DFT results

GGA-PBEsol gives the perovskite compound LaLuO₃ (pseudomorphic (001) layer, equibiaxial strain -1%, crystal symmetry P21/m, pseudocubic axis convention a ≤ b) (remark: the same calculation in r2SCAN+rVV10 missed its lab check; r2SCAN+rVV10 missed a lab check of how strain shifts anatase's soft mode) a soft-mode frequency along a of 130 cm-1, a soft-mode frequency along b of 88 cm-1, a soft-mode frequency along c of 130 cm-1, a soft-mode share of the ionic permittivity along a of 0.20, a soft-mode share of the ionic permittivity along b of 0.37 and a soft-mode share of the ionic permittivity along c of 0.18.
GGA-PBEsol predicts that Al-substituted anatase TiO₂ with 2 Al on the Ti sublattice and 1 vacancy on the O sublattice per 8 f.u. (lowest arrangement found, (001) film at 0% biaxial strain, space group P-1, the ideal anatase cell's axes a ≤ b) (remark: the same calculation in r2SCAN+rVV10 missed its lab check; the anatase cell is partly reconstructed; r2SCAN+rVV10 missed a lab check of how strain shifts anatase's soft mode) has a soft-mode frequency along a of 355 cm-1, a soft-mode frequency along b of 66 cm-1, a soft-mode frequency along c of 66 cm-1, a soft-mode share of the ionic permittivity along a of 0.11, a soft-mode share of the ionic permittivity along b of 0.19 and a soft-mode share of the ionic permittivity along c of 0.14.
GGA-PBEsol gives the perovskite compound LaErO₃ (stress-free Pnma crystal, a ≤ b ≤ c along the pseudocubic cell edges) (remark: the same calculation in r2SCAN+rVV10 missed its lab check) a soft-mode frequency along a of 123 cm-1, a soft-mode frequency along b of 123 cm-1, a soft-mode frequency along c of 68 cm-1, a soft-mode share of the ionic permittivity along a of 0.22, a soft-mode share of the ionic permittivity along b of 0.22 and a soft-mode share of the ionic permittivity along c of 0.67.
LDA predicts that Al-doped rutile TiO₂ with 1 Al replacing Ti and 1 interstitial H per 8 formula units (pseudomorphic (110) film on MoO₂, lowest-energy arrangement identified, space group P1, parent rutile axes, a ≤ b) (remark: the same calculation in r2SCAN+rVV10 missed its lab check; r2SCAN+rVV10 missed a lab check of how strain shifts anatase's soft mode; undoped rutile TiO2 comes out much too soft) has a soft-mode frequency along a of 156 cm-1, a soft-mode frequency along b of 179 cm-1, a soft-mode frequency along c of 126 cm-1, a soft-mode share of the ionic permittivity along a of 0.11, a soft-mode share of the ionic permittivity along b of 0.22 and a soft-mode share of the ionic permittivity along c of 0.20.
GGA-PBEsol predicts that perovskite BaSnO3 ((110) film at -2% biaxial strain, space group Imma, pseudocubic axes a ≤ b) (remark: the same calculation in r2SCAN+rVV10 missed its lab check; functionals give different space groups; r2SCAN+rVV10 missed a lab check of how strain shifts anatase's soft mode) has a soft-mode frequency along a of 132 cm-1, a soft-mode frequency along b of 132 cm-1, a soft-mode frequency along c of 135 cm-1, a soft-mode share of the ionic permittivity along a of 0.12, a soft-mode share of the ionic permittivity along b of 0.12 and a soft-mode share of the ionic permittivity along c of 0.29.
LDA predicts that Lu-doped rutile TiO₂ with 1 Lu replacing Ti and 1 interstitial H per 8 formula units (energetically most favorable arrangement found, stress-free (P1), referred to the ideal rutile cell with a ≤ b) (remark: the same calculation in r2SCAN+rVV10 missed its lab check; undoped rutile TiO2 comes out much too soft) has a soft-mode frequency along a of 177 cm-1, a soft-mode frequency along b of 177 cm-1, a soft-mode frequency along c of 104 cm-1, a soft-mode share of the ionic permittivity along a of 0.32, a soft-mode share of the ionic permittivity along b of 0.61 and a soft-mode share of the ionic permittivity along c of 0.22.
r2SCAN+rVV10 gives the anatase polymorph of TiO₂ with 4 Sc and 4 Ta incorporated substitutionally at Ti sites for every 8 formula units (energetically most favorable arrangement found, stress-free (P2/c), referred to the ideal anatase cell with a ≤ b) (remark: this method missed its lab check) a soft-mode frequency along a of 282 cm-1, a soft-mode frequency along b of 282 cm-1, a soft-mode frequency along c of 356 cm-1, a soft-mode share of the ionic permittivity along a of 0.21, a soft-mode share of the ionic permittivity along b of 0.21 and a soft-mode share of the ionic permittivity along c of 0.12.
GGA-PBEsol gives rutile-phase TiO₂ ((110) film clamped to the lattice of SnO2, space group Ima2, the ideal rutile cell's axes a ≤ b) (remark: the same calculation in r2SCAN+rVV10 missed its lab check; the cell is polar, so this may be a frozen ferroelectric's response; r2SCAN+rVV10 missed a lab check of how strain shifts anatase's soft mode; undoped rutile TiO2 comes out much too soft) a soft-mode frequency along a of 138 cm-1, a soft-mode frequency along b of 138 cm-1, a soft-mode frequency along c of 48 cm-1, a soft-mode share of the ionic permittivity along a of 0.68, a soft-mode share of the ionic permittivity along b of 0.68 and a soft-mode share of the ionic permittivity along c of 0.47.
r2SCAN+rVV10 gives RP-phase Sr₅Ti₄O₁₃ ((001) film at +2% biaxial strain, space group Cmc21, the ideal Ruddlesden-Popper cell's axes a ≤ b) (remark: this method missed its lab check; the cell is polar, so this may be a frozen ferroelectric's response; r2SCAN+rVV10 missed a lab check of how strain shifts anatase's soft mode) a soft-mode frequency along a of 122 cm-1, a soft-mode frequency along b of 122 cm-1, a soft-mode frequency along c of 173 cm-1, a soft-mode share of the ionic permittivity along a of 0.33, a soft-mode share of the ionic permittivity along b of 0.33 and a soft-mode share of the ionic permittivity along c of 0.20.
GGA-PBEsol gives a rutile cell of 8 TiO₂ formula units with 2 Ti replaced with La and 1 O atom removed (minimum-energy arrangement among those tried, (001) film, biaxial in-plane strain = 0%, P1, ideal rutile coordinate system with a ≤ b) (remark: the same calculation in r2SCAN+rVV10 missed its lab check; the rutile cell is partly reconstructed; r2SCAN+rVV10 missed a lab check of how strain shifts anatase's soft mode; undoped rutile TiO2 comes out much too soft) a soft-mode frequency along a of 180 cm-1, a soft-mode frequency along b of 226 cm-1, a soft-mode frequency along c of 119 cm-1, a soft-mode share of the ionic permittivity along a of 0.12, a soft-mode share of the ionic permittivity along b of 0.12 and a soft-mode share of the ionic permittivity along c of 0.11.
r2SCAN+rVV10 predicts that Sr₃Ti₂O₇ in the Ruddlesden-Popper structure with potassium on strontium sites and tantalum on titanium sites (2 K and 2 Ta in 2 formula units) (lowest arrangement found, stress-free, space group C2, the ideal Ruddlesden-Popper cell's axes a ≤ b) (remark: this method missed its lab check) has a soft-mode frequency along a of 124 cm-1, a soft-mode frequency along b of 96 cm-1, a soft-mode frequency along c of 402 cm-1, a soft-mode share of the ionic permittivity along a of 0.10, a soft-mode share of the ionic permittivity along b of 0.14 and a soft-mode share of the ionic permittivity along c of 0.33.
r2SCAN+rVV10 gives the perovskite compound SrTiO₃ ((110) film clamped to the lattice of CaRuO3, space group Imm2, pseudocubic axes a ≤ b) (remark: this method missed its lab check; functionals disagree on whether it's polar; the cell is polar, so this may be a frozen ferroelectric's response; r2SCAN+rVV10 missed a lab check of how strain shifts anatase's soft mode; omits the quantum motion that keeps real SrTiO3 non-polar) a soft-mode frequency along a of 47 cm-1, a soft-mode frequency along b of 47 cm-1, a soft-mode frequency along c of 151 cm-1, a soft-mode share of the ionic permittivity along a of 0.73, a soft-mode share of the ionic permittivity along b of 0.73 and a soft-mode share of the ionic permittivity along c of 0.82.
LDA predicts that rutile-phase TiO₂ ((111) film, +0.5% biaxial strain, space group C2/m, ideal rutile axes with a ≤ b) (remark: the same calculation in r2SCAN+rVV10 missed its lab check; r2SCAN+rVV10 missed a lab check of how strain shifts anatase's soft mode; undoped rutile TiO2 comes out much too soft) has a soft-mode frequency along a of 106 cm-1, a soft-mode frequency along b of 106 cm-1, a soft-mode frequency along c of 88 cm-1, a soft-mode share of the ionic permittivity along a of 0.58, a soft-mode share of the ionic permittivity along b of 0.58 and a soft-mode share of the ionic permittivity along c of 0.13.
GGA-PBEsol gives a rutile-type TiO₂–SnO₂ superlattice with (001) interfaces (5 and 1 cation planes in turn, stress-free, space group Cmcm, the ideal rutile cell's axes a ≤ b) (remark: the same calculation in r2SCAN+rVV10 missed its lab check; the rutile cell can't hold a distortion that may lower it; undoped rutile TiO2 comes out much too soft) a soft-mode frequency along a of 75 cm-1, a soft-mode frequency along b of 75 cm-1, a soft-mode frequency along c of 51 cm-1, a soft-mode share of the ionic permittivity along a of 0.54, a soft-mode share of the ionic permittivity along b of 0.54 and a soft-mode share of the ionic permittivity along c of 0.76.
GGA-PBEsol gives a perovskite-type SrTiO₃/CaTiO₃ superlattice with (111) interfaces (2/2 cation monolayers per period, unstressed, P1 phase, a ≤ b ≤ c in pseudocubic notation) (remark: the same calculation in r2SCAN+rVV10 missed its lab check; functionals disagree on whether it's polar; the cell is polar, so this may be a frozen ferroelectric's response; omits the quantum motion that keeps real SrTiO3 non-polar) a soft-mode frequency along a of 41 cm-1, a soft-mode frequency along b of 68 cm-1, a soft-mode frequency along c of 68 cm-1, a soft-mode share of the ionic permittivity along a of 0.98, a soft-mode share of the ionic permittivity along b of 0.74 and a soft-mode share of the ionic permittivity along c of 0.16.
GGA-PBEsol gives perovskite CaTiO₃:Y,Al (2 Y_Ca + 2 Al_Ti per 8 f.u.) (P1, one SQS, σij = 0, pseudocubic frame with a ≤ b ≤ c) (remark: the same calculation in r2SCAN+rVV10 missed its lab check; the perovskite cell's tilts and polarity may come from its cation order; the cell is polar, so this may be a frozen ferroelectric's response) a soft-mode frequency along a of 110 cm-1, a soft-mode frequency along b of 182 cm-1, a soft-mode frequency along c of 123 cm-1, a soft-mode share of the ionic permittivity along a of 0.35, a soft-mode share of the ionic permittivity along b of 0.27 and a soft-mode share of the ionic permittivity along c of 0.23.
r2SCAN+rVV10 predicts that a rutile cell of 8 TiO₂ formula units with 2 Ti replaced with Gd and 1 O atom removed (energetically most favorable arrangement found, stress-free (C2), referred to the ideal rutile cell with a ≤ b) (remark: this method missed its lab check; undoped rutile TiO2 comes out much too soft) has a soft-mode frequency along a of 249 cm-1, a soft-mode frequency along b of 249 cm-1, a soft-mode frequency along c of 93 cm-1, a soft-mode share of the ionic permittivity along a of 0.22, a soft-mode share of the ionic permittivity along b of 0.22 and a soft-mode share of the ionic permittivity along c of 0.26.
r2SCAN+rVV10 gives Sr-site-substituted SrTiO₃ in the perovskite structure (4 Ba per 8 f.u.) (one quasi-random cell, (001) film at +2% biaxial strain, space group Ama2, pseudocubic axes a ≤ b) (remark: this method missed its lab check; for one orientation of the dopants; the cell is polar, so this may be a frozen ferroelectric's response; r2SCAN+rVV10 missed a lab check of how strain shifts anatase's soft mode; omits the quantum motion that keeps real SrTiO3 non-polar) a soft-mode frequency along a of 147 cm-1, a soft-mode frequency along b of 147 cm-1, a soft-mode frequency along c of 145 cm-1, a soft-mode share of the ionic permittivity along a of 0.15, a soft-mode share of the ionic permittivity along b of 0.15 and a soft-mode share of the ionic permittivity along c of 0.25.
r2SCAN+rVV10 gives the anatase polymorph of TiO₂ with 1 La and 1 V incorporated substitutionally at Ti sites for every 8 formula units (energetically most favorable arrangement found, no external stress, Cm space group, axes of the anatase parent cell with a ≤ b) (remark: this method missed its lab check; functionals give different space groups; the cell is polar, so this may be a frozen ferroelectric's response) a soft-mode frequency along a of 243 cm-1, a soft-mode frequency along b of 45 cm-1, a soft-mode frequency along c of 217 cm-1, a soft-mode share of the ionic permittivity along a of 0.14, a soft-mode share of the ionic permittivity along b of 0.28 and a soft-mode share of the ionic permittivity along c of 0.18.
r2SCAN+rVV10 predicts that a rutile cell of 8 TiO₂ formula units with 2 Ti replaced with Al and 1 O atom removed (lowest arrangement found, (110) film strained 50% of the way to the lattice of SnO2, space group P1, the ideal rutile cell's axes a ≤ b) (remark: this method missed its lab check; functionals disagree on whether it's polar; the cell is polar, so this may be a frozen ferroelectric's response; r2SCAN+rVV10 missed a lab check of how strain shifts anatase's soft mode; undoped rutile TiO2 comes out much too soft) has a soft-mode frequency along a of 51 cm-1, a soft-mode frequency along b of 51 cm-1, a soft-mode frequency along c of 29 cm-1, a soft-mode share of the ionic permittivity along a of 0.21, a soft-mode share of the ionic permittivity along b of 0.27 and a soft-mode share of the ionic permittivity along c of 0.73.
GGA-PBEsol predicts that the 8-formula-unit anatase TiO₂ supercell with 2 Sn substituted for Ti (single stress-free SQS cell, C2/m, axes as in undistorted anatase, a ≤ b) (remark: the same calculation in r2SCAN+rVV10 missed its lab check) has a soft-mode frequency along a of 122 cm-1, a soft-mode frequency along b of 54 cm-1, a soft-mode frequency along c of 307 cm-1, a soft-mode share of the ionic permittivity along a of 0.58, a soft-mode share of the ionic permittivity along b of 0.15 and a soft-mode share of the ionic permittivity along c of 0.37.
LDA predicts that anatase TiO2 ((001) film clamped to the lattice of CaRuO3, space group I41/amd, the ideal anatase cell's axes a ≤ b) (remark: the same calculation in r2SCAN+rVV10 missed its lab check; r2SCAN+rVV10 missed a lab check of how strain shifts anatase's soft mode) has a soft-mode frequency along a of 226 cm-1, a soft-mode frequency along b of 226 cm-1, a soft-mode frequency along c of 352 cm-1, a soft-mode share of the ionic permittivity along a of 0.83, a soft-mode share of the ionic permittivity along b of 0.83 and a soft-mode share of the ionic permittivity along c of 1.
LDA gives a rutile-type TiO₂–SnO₂ superlattice with (110) interfaces (1/1 cation-layer repeat, stress σ = 0, SG Pm, ideal rutile axes, a ≤ b) (remark: the same calculation in r2SCAN+rVV10 missed its lab check; the cell is polar, so this may be a frozen ferroelectric's response; undoped rutile TiO2 comes out much too soft) a soft-mode frequency along a of 67 cm-1, a soft-mode frequency along b of 67 cm-1, a soft-mode frequency along c of 67 cm-1, a soft-mode share of the ionic permittivity along a of 0.14, a soft-mode share of the ionic permittivity along b of 0.14 and a soft-mode share of the ionic permittivity along c of 0.49.
r2SCAN+rVV10 gives Ruddlesden-Popper Sr₂TiO₄ with 2 La_Sr + 2 Na_Sr in a supercell of 4 formula units (lowest arrangement found, stress-free, space group Cmm2, the ideal Ruddlesden-Popper cell's axes a ≤ b) (remark: this method missed its lab check; the cell is polar, so this may be a frozen ferroelectric's response) a soft-mode frequency along a of 134 cm-1, a soft-mode frequency along b of 141 cm-1, a soft-mode frequency along c of 144 cm-1, a soft-mode share of the ionic permittivity along a of 0.14, a soft-mode share of the ionic permittivity along b of 0.13 and a soft-mode share of the ionic permittivity along c of 0.13.